HSE06 on r²SCAN geometries predicts that a Ga atom (bonded to 5 O; 3.97 Å from the defect) at an O vacancy holding two H (charge +2; as one H on metal and a hydroxyl; the missing O was bonded to 2 Ga and 1 Zn; nearest metals Ga at 1.8 Å, Ga at 1.9 Å, Zn at 2.6 Å, Ga at 2.9 Å and Ga at 3.7 Å) in amorphous oxide with a metal composition of In:Ga:Zn = 1:4:1 (remark: such values missed their lab check; a learned potential made the glass) has a ⁷¹Ga quadrupolar coupling constant C_Q of -23.2 MHz. LAK on r²SCAN geometries predicts that a Ga atom (bonded to 4 O; 3.21 Å from the defect) at interstitial H (charge -1; as a hydroxyl; nearest metals Ga at 2.3 Å, Ga at 2.4 Å, Ga at 2.6 Å, Ga at 2.7 Å and Zn at 3.1 Å) in a-GaZnO (Ga:Zn = 5:1) (remark: such values missed their lab check; a learned potential made the glass; metals trap two of the electrons) has a ⁷¹Ga quadrupolar coupling constant C_Q of 23.9 MHz.